| crystal | space group | system | theory | remark | result |
|---|---|---|---|---|---|
| In2SeS | P63mc | sheet, 3 layers | PBE+D3 | doubtful | ionisation energy 5.98 eV |
| C1 Hf1 N2 Ti2 | Imm2 | (010) facet, 6.5 Å thick film | DFT-PBE | doubtful: it includes the strain energy of another functional's geometry | surface energy σ 1.38 J m⁻² |
| B8 MgTe | - | (101̄0) facet, 7.3 Å thick film | AM05 | - | EA 4.03 eV |
| Pt2 Si3 | P6₃/mmc | (0001) facet, 18.0 Å thick film | rSCAN | - | N(E) within ~0.2 eV of E_F 0.284 states/eV per atom |
| SnO2 | P3221 | (0001) surface, 12.5 Å film | DFT (r2SCAN) | - | surface energy σ 0.44 J m⁻² |
| Cs6 Cu2 O1 S1 | P3̄m1 | - | DFT (r2SCAN) | - | harmonic mean of the directional hole effective masses 1.548 m0 |
| Cd4 Se3 Te1 | P4̄3m | - | SevenNet-l3i5 (machine-learned potential) | - | Voigt–Reuss–Hill shear modulus 12.86 GPa; E_VRH 34.93 GPa; energy relative to the composition-weighted average of CdTe and CdSe in their F4̄3m forms 9.329 meV per atom; Poisson's ratio ν_H in the Hill approximation 0.358; v_L (polycrystal) 3.284 km/s; v_t (polycrystal) 1.546 km/s |
| O5 Ta2 | Cmmm | (010) facet, 13.1 Å thick film | LAK | - | ionisation energy 5.93 eV |
| Mg3 O5 Zn2 | C2/m | Vac_O× defect (next to 2 Mg and 4 Zn), supercell size: 30 atoms, reference: pure elements | DFT (r2SCAN) | doubtful: it includes the strain energy of another functional's geometry | E_f 5.51 eV |
| Al1 As2 In4 P3 | R3m | (112̄0) facet, 6.2 Å thick film | DFT-PBE | doubtful: it includes the strain energy of another functional's geometry | surface energy σ 0.57 J m⁻² |
| Cd1 Hg1 Te2 | Pmc2₁ | (110) facet, 11.9 Å thick film | DFT (r2SCAN) | - | ionisation energy 5.31 eV |
| Nb1 S4 W1 | C2/m | - | r²SCAN+rVV10 | doubtful | N(E) within ~0.4 eV of E_F 0.389 states/eV per atom |